Compound & Space group & System & Method & Remark & Result \\
\hline
MgTiFe4 & F-43m & Mn substituting for Mg, 1 in 4 & PBEsol & doubtful & mean density of states in a window of roughly ±0.4 eV centred on E$_{F}$ 0.839 states/eV per atom; spin polarisation near the Fermi level 6.72 %; total spin magnetic moment of the cell 25.46 μB; maximum atom-resolved spin moment 3.261 μB \\
CaNiSi3 & I4mm & neutral Si vacancy (5-fold site), 25-atom cell & LDA & - & mean density of states in a window of roughly ±0.4 eV centred on E$_{F}$ 0.293 states/eV per atom \\
TiV3C2Ge2 & P3m1 & As substituting for Ge (6-fold site), 1 in 8 & LDA & - & mean density of states in a window of roughly ±0.4 eV centred on E$_{F}$ 0.590 states/eV per atom \\
cubic MgZr$_{3}$N & Pm$\bar{3}$m, cubic & P substituting for N, 1 in 8 & LDA & - & mean density of states in a window of roughly ±0.4 eV centred on E$_{F}$ 0.616 states/eV per atom \\
super-Cmcm InSb & - & Si substituting for In (site 1 of 2), 1 in 12 & PBEsol & - & mean density of states in a window of roughly ±0.4 eV centred on E$_{F}$ 0.428 states/eV per atom \\
monoclinic In$_{2}$Ga$_{2}$N$_{3}$As & Cm, monoclinic & - & PBEsol & - & mean density of states in a window of roughly ±0.4 eV centred on E$_{F}$ 0.121 states/eV per atom \\
Ti2TaNbO8 & Cm & Cl substituting for O (site 1 of 8), 1 in 32 & r2SCAN & - & mean density of states in a window of roughly ±0.4 eV centred on E$_{F}$ 0.419 states/eV per atom \\
trigonal LaZnIn & P31m, trigonal & - & vdW-DF3-opt1 & - & mean density of states in a window of roughly ±0.4 eV centred on E$_{F}$ 0.692 states/eV per atom \\